GGA-PBEsol predicts that orthorhombic ordered Ge₀.₃₇₅Si₀.₆₂₅ [No. 25] (+2% biaxial strain in the (001) plane) has a lowest zone-center optical phonon frequency (negative if imaginary) of 79.42 1/cm. GGA-PBEsol predicts that orthorhombic LiNaO₆Ta₂ [No. 25] (remark: without LO-TO splitting) has a highest optical phonon frequency at Γ of 890 1/cm. GFN1-xTB (tight binding) predicts that Ga3AlN4 [P3m1] (+1% biaxial strain in the (0001) plane) (remark: without LO-TO splitting) has a highest optical phonon frequency at Γ of 517 1/cm. PET-OMAD-S (machine-learned potential) gives orthorhombic Cd₂Hg₂SSeTe₂ [No. 25] a ΔEf of -0.30 eV atom⁻¹. PET-OMat-S (machine-learned potential) predicts that NiAs-type molybdenum mononitride [No. 194] (at 5 GPa) has a lowest zone-center optical phonon frequency (negative if imaginary) of 160.3 1/cm. r²SCAN predicts that trigonal BaHf₃O₉Sr₂ [No. 164] (on the lattice of BaSr2Ti3O9) (remark: doubtful) has a directionally averaged hole effective mass (harmonic mean) of 1.136 m0. GGA-PBEsol gives orthorhombic CsHgSe [No. 63] an average volume per atom of 35.8 A^3/atom. GGA-PBEsol gives cubic ordered Sn₀.₅Si₀.₅O₂ [No. 216] a Voigt–Reuss–Hill shear modulus of 22.69 GPa, an E_Hill of 63.67 GPa, an elastic constant C11 of 124.3 GPa, an elastic constant C12 of 101.9 GPa and an elastic constant C44 of 36.28 GPa. GGA-PBEsol gives monoclinic Ge₇Sn₅ [No. 5] (+1.5% biaxial strain in the (010) plane) an E(ε) − E(0) of 2.297 meV atom⁻¹ and an average in-plane stress (σxx + σyy)/2 (tensile > 0) of 1.116 GPa. SevenNet-l3i5 (machine-learned potential) gives Al3PAs2 [P3m1] an average volume per atom of 22.5 A^3/atom. GFN1-xTB (tight binding) predicts that tetragonal CSi₉ [No. 119] (remark: doubtful: the gap is so narrow that the bands may be crossed or inverted) has a calculated minimum direct band gap of 0.099 eV. r²SCAN predicts that cubic Pb₃Y [No. 221] (remark: doubtful) has a N(E) within ~0.2 eV of EF of 0.516 states/eV per atom. GGA-PBEsol gives trigonal Mg₃SeTe₂ [No. 164] an average volume per atom of 23.9 A^3/atom. MACE-MPA-0 (machine-learned potential) predicts that cubic HfNaO₆ScTi [No. 216] has an average volume per atom of 12.4 A^3/atom. GGA-PBEsol predicts that tetragonal O₈RbRu₄ [No. 87] (+1.2% biaxial strain in the (001) plane) has a N(E) within ~0.4 eV of EF of 0.671 states/eV per atom, an E(ε) − E(0) of 1.979 meV atom⁻¹ and an average in-plane stress (σxx + σyy)/2 (tensile > 0) of 2.486 GPa. PBE0 gives tetragonal AsGa₄P₂Sb [No. 111] a calculated minimum direct band gap of 1.572 eV. MS2 predicts that trigonal Ga₂Ge₂S₅ [No. 164] has a N(E) within ~0.2 eV of EF of 0.074 states/eV per atom. vdW-DF gives Pd3PtGe2V2 [Pm] a calculated band gap of 0.00 eV. GW (G0W0 from PBE) gives cubic ordered Mg₀.₇₅Zn₀.₂₅O [No. 221] (+1% uniaxial strain along [110]) a calculated band gap of 4.16 eV. DFT-LDA predicts that tetragonal AsIn₃P₂ [No. 119] has a ΔEf of -0.22 eV atom⁻¹. HSE06@PBE predicts that monoclinic Mg₃N₈W₂Zn₃ [No. 6] (+3% biaxial strain in the (001) plane) has a calculated minimum direct band gap of 4.379 eV. PET-OMat-S (machine-learned potential) predicts that t-zirconia (-1.5% biaxial strain in the (110) plane) has an E(ε) − E(0) of 6.129 meV atom⁻¹ and an average in-plane stress (σxx + σyy)/2 (tensile > 0) of -5.913 GPa. GGA-PBEsol gives monoclinic scandium tantalate (ScTaO₄) [No. 4] (on the lattice of YTaO4) a Voigt–Reuss–Hill shear modulus of 71.89 GPa, an E_Hill of 180.7 GPa, a ν (Hill average) of 0.257, a polycrystalline P-wave velocity of 5.665 km s⁻¹ and a polycrystalline shear wave velocity of 3.239 km s⁻¹. GGA-PBEsol gives a sheet of TiSSe (-1.2% uniaxial strain in its plane, at right angles to a shortest lattice vector) a lattice parameter a of 3.411 Å, a lattice parameter b of 5.845 Å, a mean nearest-neighbour distance of 2.430 Å, a thickness t measured between outermost atomic centres of 3.167 Å, a shortest Ti nearest-neighbour distance of 2.382 Å and a d_max from Ti to its first coordination shell of 2.551 Å.